ZnO(0001) (wurtzite, hydroxylated, 5.6 bridging OH/nm²), O atom (in C3H7O; bonded to C, and to Zn of the surface; accepting 2 H bonds from O) of reacted iPrOH (split into C3H7O (on Zn) and H (on O)), adsorbed at a surface density of 0.92 × 10¹⁴ per cm² by HSE06 ΔSCF on r²SCAN+rVV10 geometries (remark: the slab has an unscreened polarization field; the slab's own field lowers the top's lines by roughly 0.2 eV against the substrate's; other products may be lower) → EB(O 1s) (adsorbate-free surface E_vac = 0, calibrated to one experimental line) 533.79 eV, O 1s binding energy shift relative to the substrate peak 0.68 eV
extra hydrogen atom in an interstitial position near the boundary between HfO2/SiO2 and the (001) face of Si0.75Ge0.25 strained to match silicon, 0.6 Å into the amorphous SiO2 from interface 4, the lower (001) face of Si0.75Ge0.25 against SiO2, bonded to 2 Si at charge +1, bonded to 1 Si at charge -1 by hybrid DFT (HSE06) (remark: one site in one model; its depth differs with its charge; this method missed its lab check) → U_eff (q = 0) 0.50 eV
tetragonal HfO2 (P42/nmc) doped with carbon on 1.56% of the anion sites, charge-balanced by oxygen vacancies on 1.56% of the O sites, σ = 0, Hf32CO62 supercell by DFT-PBEsol (remark: the same calculation in r2SCAN+rVV10 missed its lab check; the tetragonal cell is distorted, and is tetragonal only on average; the cell is held, and may deform if free; functionals disagree widely) → mean static relative permittivity at constant strain 45.4, smallest principal static relative permittivity, strain-clamped 20.1, intermediate principal clamped static permittivity ε^S 52.2, highest principal static relative permittivity at constant strain 63.7
β-Ga2O3 in C2/m, Ga-site Ti, charge 0, spin 1/2, on the Ga site with 6 O at a mean 2.00 Å, about Cs symmetry, nucleus: Ti with 6 O at 1.96 to 2.14 Å, part of the defect and with the most spin by PBEsol on HSE06 geometries (remark: not checked against measurements) → CQ(⁴⁷Ti) 19.1 MHz
gas-phase dissociative ionization e⁻ + PdCl2(cod) → PdCl(cod) + Cl⁺ + 2 e⁻, cod: 1,5-cyclooctadiene by ωB97M-V//ωB97X-D3(BJ) (remark: not checked against measurements) → thermodynamic threshold energy at 0 K 15.80 eV
reaction CH* → C* + H* on Al-terminated γ-TiAl(110) precovered with 15.3 Al per nm², 1.37 nm² surface supercell by rev-vdW-DF2 (remark: not checked against measurements) → reaction energy for separately adsorbed reactants and products -0.26 eV
initially bare Al(111), then modified (added Cl: 3.6 per nm²), recoil ejection of AlCl from the surface, kick along the outward normal to the group fragment of 1 Al and 1 Cl as a whole with ligands that it shared with its neighbours, which has 8 Al-Al and 1 Cl-Al bonds to the surface and whose Al lies 3.55 Å below the highest atom, 0.83 nm² cell at 0 K, one trajectory after a recoil of 4.001 eV by r²SCAN molecular dynamics → largest displacement in the slab (as the fragment of 1 Al and 1 Cl comes clear) 1.32 Å
uncovered (0001) face of ruthenium, band of the antisymmetric deformation of CH3 bonded to C (mixed with the bend of CH bonded to two C and Ru; the highest in wavenumber of 3 such; 7 modes per cell) at the reacting site after the step Cu(acac)2 → Cu(acac)* + acac*, 1.0 nm² supercell by r²SCAN+rVV10 (remark: such values missed their lab check in r2SCAN+rVV10; the product may have lower forms) → harmonic band position averaged over modes with intensities as weights 1449 cm^-1, harmonic frequency with H replaced by D 1125 cm^-1
glassy InGaZnO4, Ga atom (bonded to 5 O; to 4 O without the defect; 3.21 Å from the defect) at an O vacancy with one H 2.6 Å away (charge -1; as H on metal; the missing O was bonded to 1 In, 1 Ga and 1 Zn; the metals nearest to the vacant site are In at 1.5 Å, Ga at 1.6 Å, Ga at 2.6 Å, Ga at 3.5 Å and Ga at 3.6 Å) by LAK on r²SCAN geometries (remark: such values missed their lab check; a learned potential made the glass; the structure isn't a minimum in HSE06; metals trap two of the electrons, and in HSE06 such forms are almost never as stable as charge +1) → C_Q(⁷¹Ga) 12.7 MHz
ZrSiO4 with an amorphous structure, reaction Si-O + NH3 → Si-NH2 + H-O of one molecule with one Si-O bond, 1.67 Å Si–O bond, the one site taken for a low TS, attacked Si neighbours 4 O, leaving O neighbours 1 Si and 2 Zr, 98° and 105° to the bond, FS by r²SCAN+rVV10 (remark: a learned potential made the glass; other bonds change too) → net Bader charge of the silicon atom under attack 3.20 e, QTAIM charge of the leaving O atom -1.32 e, Bader effective charge of the N atom originating from the molecule -1.60 e, Bader charge of the transferred hydrogen 0.65 e
a free-standing (001) film of 6 cation layers cut from antipolar orthorhombic (Pbca) HfO2, indexed on a 10.0 × 5.2 × 5.0 Å cell, bare, doped with 1 La for Hf and 1 interstitial H per 52 Å² cell, dopants in the outermost cation layer by LDA on r²SCAN+rVV10 geometries (remark: not checked against measurements) → dopant formation energy with H2O and hexagonal La2O3 as sources and monoclinic HfO2 as sink -2.381 eV per La, change in vacuum-level offset upon doping (face nearer the dopants minus far face) -1.32 eV
CeO2 in Fm-3m, fluorite structure, (001)[100] shear, other stress components relaxed by DFT (r2SCAN) (remark: past the first instability in r2SCAN) → lowest phonon frequency at 28% shear strain (small-supercell wavevectors, translational modes excluded, negative if imaginary) -1.65 THz, lowest phonon frequency at 31.5% shear strain (small-supercell wavevectors, translational modes excluded, negative if imaginary) -3.01 THz, lowest phonon frequency at 35% shear strain (small-supercell wavevectors, translational modes excluded, negative if imaginary) -3.88 THz, lowest phonon frequency at 38.5% shear strain (small-supercell wavevectors, translational modes excluded, negative if imaginary) -4.49 THz
alpha-Ge, O–S defect pair (O_i–S_Ge), at the measured lattice, charge +1, spin 1/2, about C1 symmetry, nucleus: S with 3 Ge at 2.34 to 2.47 Å, part of the defect, 2.88 Å from the atom with the most spin by DD-PBE0 on HSE06 geometries → ³³S quadrupolar coupling constant CQ 13.5 MHz, Voronoi atomic spin population ρ 0.072 electrons
nonpolar orthorhombic Pbcn Hf0.5Zr0.5O2 co-doped with 6.25% Sc on the cation sublattice and 3.12% Cl on the anion sublattice, cell and ions relaxed to zero stress, single Hf15Zr15Sc2O62Cl2 SQS cell by DFT-PBEsol (remark: not checked against measurements) → ΔE vs. Pca2_1 55.5 meV per formula unit
AlN (wurtzite), Mg content 16.7% and Hf content 16.7% of cation sites, (0001) film with εxx = εyy = -2% in the film plane, one Al32Mg8Hf8N48 SQS supercell, all dipoles reversed together via the layered hexagonal structure by DFT-PBEsol (remark: the same calculation in r2SCAN+rVV10 missed its lab check; real films switch at far lower fields) → intrinsic coercive field for forward switching, from the steepest slope of the energy path 30.2 MV/cm, Ec,int from the path's maximum slope, backward direction 29.8 MV/cm
monoclinic HfO2(001) on amorphous SiO2, Si atom (bonded to 4 O at 1.59 to 1.81 Å; 3.5 Å from the defect's centre; 1.8 Å into the amorphous SiO2 from the interface) at an O vacancy with added 2 H (charge +4; 0.5 Å into the amorphous SiO2 from the interface) in a stack by r²SCAN ΔSCF on HSE06 geometries (remark: atoms' shifts narrowly missed their lab check; one small model of the interface; atoms move off their sites; the passivant doesn't stay bonded at the defect; the frozen core made Si's shifts 12% too large in test molecules) → Si 2p BE shift vs. the same atom without the defect 1.81 eV
hydroxylated monoclinic HfO2(-111) slab carrying 2.3 terminal OH groups, 2.3 bridging OH groups and 2.3 H2O molecules per square nanometer of surface, surface O atom (bonded to H and Hf, and to Al of the adsorbate; level with the adsorbate-free surface's top heavy atom) beside the adsorbed product of the step O-H* + AlMe3 → O-AlMe2* + CH4, adsorbed at a surface density of 0.76 × 10¹⁴ per cm² by r²SCAN ΔSCF on r²SCAN+rVV10 geometries (remark: its lab check passed, but had no case like this; the product may have lower forms) → EB(O 1s) (adsorbate-free surface E_vac = 0, calibrated to one experimental line) 536.71 eV, O 1s binding energy shift relative to the substrate peak 1.97 eV, initial-state component of the O 1s binding energy shift with respect to the substrate line 0.56 eV, O 1s final-state shift vs. the substrate line 1.41 eV
β-Si3N4(0001) with 6.0 NH2 and 6.0 NH per nm², reaction Si-N-H* + AlMe3 → Si-N-AlMe2* + CH4 (next cycle's ligand exchange; following N-H* + SiCl4 → N-SiCl3* + HCl and then N-SiCl3* + NH3 → N-SiCl2(NH2)* + HCl and then N-SiCl2(NH2)* + NH3 → N-SiCl(NH2)2* + HCl and then N-SiCl(NH2)2* + NH3 → N-Si(NH2)3* + HCl; the grafted Si is bonded to one NH of the surface), 1.50 nm² cell by r²SCAN+rVV10 (remark: not checked against measurements) → initial-state adsorption energy ΔE_ads (negative if energetically favourable) -1.61 eV, reaction energy after byproduct desorption, relative to the separated reactants -2.05 eV, net energy change from isolated reactants to isolated products at the most favorable site examined -2.34 eV, ΔE_rxn from separated reactants to products still adsorbed on the surface -2.17 eV, energy cost of releasing the product molecule from the surface into the gas phase 0.12 eV
near-interfacial V_O defect with one N atom added, a-ZrO2 on a-Al2O3, 0.1 Å from interface 1 on the amorphous Al2O3 side by hybrid DFT (HSE06) (remark: one site in one model; a metastable level; this method missed its lab check) → thermodynamic charge-state transition energy (+2/+1) measured from the valence band top of amorphous ZrO2 1.95 eV, thermodynamic charge-state transition energy (+1/0) measured from the valence band top of amorphous ZrO2 1.93 eV
amorphous Ta2O5 with 4.7 OH per nm², surface O atom (bonded to H and Ta, and to Hf of the adsorbate; 1.9 Å below the adsorbate-free surface's top heavy atom) beside intact adsorbed HfCl4, coverage 0.79 per nm² by r²SCAN on r²SCAN+rVV10 geometries (remark: one small patch, and a learned potential made the glass; the surface is metastable, as it has a lower form) → ground-state partial charge on O from Bader analysis -1.30 e, Bader charge of O with the core hole (hole charge included) -0.80 e
Zn2SnO4 (P4122) with 12.5% of the Sn sites occupied by Ce (1.5×10²¹ cm⁻³), regularly spaced neutral dopants, constrained to the pristine r2SCAN cell, no SO coupling by HSE06 on r²SCAN geometries (remark: not checked against measurements) → Ω_cell × rms electron–dopant matrix element Mkk′ for k and k′ 0.81 Å⁻¹ apart at 1.69 eV from the band edge 33 eV Å³
4H-SiC(11-20), originally bare, with an adsorbed HBr density of 7.5 nm⁻², surface unit cell of 1.07 nm² by r²SCAN+rVV10 → mean atoms-in-molecules (AIM) charge by Bader partitioning for added Br with Si coordination number 1 -0.70 e, mean bonded Br-Si interatomic distance, added Br attached to 1 Si 2.241 Å
perovskite CaTiO3 with 1 C for Ti in 8 formula units, stress-free, space group P1, pseudocubic axes a ≤ b ≤ c, single domain at 0 K and fixed strain by r²SCAN+rVV10 with PBEsol's Born charges and ε∞ (remark: this method missed its lab check; the cell is polar, so this may be a frozen ferroelectric's response; r2SCAN+rVV10 overestimates undoped CaTiO3's permittivity) → minimum eigenvalue of the total (electronic + ionic) dielectric tensor 72.5, intermediate principal static dielectric constant 86.6, highest principal value of the static permittivity tensor 94.7
amorphous In-Ga-Zn oxide (In:Ga:Zn = 2:1:3), O atom (bonded to 4 Zn; 3.03 Å from the defect) at interstitial H (charge +1; as a hydroxyl; nearest metals Ga at 2.4 Å, In at 2.5 Å, Zn at 2.6 Å, Zn at 2.7 Å and In at 3.2 Å) by HSE06 on r²SCAN geometries (remark: such values missed their lab check; a learned potential made the glass; includes a lasting rearrangement of the glass) → nuclear quadrupole coupling constant C_Q of ¹⁷O 1.76 MHz